Simulation summary

At the RPBE level, MgCu2-type BaPd2 (under biaxial strain of +0.8% in the (001) plane) shows an energy relative to the unstrained cell of 0.543 meV/atom and a mean in-plane stress, positive in tension of 0.472 GPa.
According to DFT (PBE), tetragonal In3PSb2 (space group I-4m2) (+1.5% biaxial (001) strain at constant perpendicular cell length) has an energy relative to the unstrained cell of 4.222 meV/atom and a mean in-plane stress, positive in tension of 1.328 GPa.
At the DFT (PBEsol) level, tetragonal ordered Si0.25Ge0.75 (space group P-4m2) (+3.6% biaxial (001) strain at constant perpendicular cell length) shows an energy relative to the unstrained cell of 29.19 meV/atom and a mean in-plane stress, positive in tension of 5.248 GPa.
At the DFT (PBEsol) level, tetragonal Tl2CdGeTe4 (space group I-42m) (-1% axial strain in the [001] direction) shows an energy relative to the unstrained cell of 0.478 meV/atom and a uniaxial stress, positive in tension of -0.468 GPa.
According to rSCAN, tetragonal MgCu2Se2 (space group P-4m2) (+0.5% axial strain in the [100] direction) has an energy relative to the unstrained cell of 0.104 meV/atom and a uniaxial stress, positive in tension of 0.358 GPa.
According to DFT (PBE), trigonal MgZn4CdO6 (space group P3m1) (under biaxial strain of -0.8% in the (0001) plane) has an energy relative to the unstrained cell of 0.955 meV/atom and a mean in-plane stress, positive in tension of -1.481 GPa.
At the Stillinger-Weber (force field) level, monoclinic ordered CdS0.25Se0.25Te0.5 (space group Pm) (under biaxial strain of +3% in the (001) plane) shows an energy relative to the unstrained cell of 15.06 meV/atom and a mean in-plane stress, positive in tension of 2.609 GPa.
At the DFT (PBEsol) level, AgGaSeTe (space group Cc) (+2.4% biaxial strain in the (001) plane) shows an energy relative to the unstrained cell of 4.699 meV/atom and a mean in-plane stress, positive in tension of 1.164 GPa.
At the vdW-DF-cx level, trigonal ordered Sn0.25Si0.75C (space group P3m1) (under biaxial strain of +1% in the (0001) plane) shows an energy relative to the unstrained cell of 3.696 meV/atom and a mean in-plane stress, positive in tension of 4.737 GPa.
According to Tersoff (force field), GeSi9 (space group I-4m2) (+1.6% uniaxial strain along [100], other dimensions held) has an energy relative to the unstrained cell of 2.819 meV/atom and a uniaxial stress, positive in tension of 2.764 GPa.
At the DFT (PBE) level, rhombohedral La2PbHfO6 (space group R-3) (under biaxial strain of -1.5% in the (0001) plane) shows an energy relative to the unstrained cell of 6.574 meV/atom and a mean in-plane stress, positive in tension of -4.094 GPa.
At the EAM (force field) level, TiAl (space group P-6m2) (+2% biaxial strain in the (0001) plane, other dimensions held) shows an energy relative to the unstrained cell of 9.392 meV/atom and a mean in-plane stress, positive in tension of 4.282 GPa.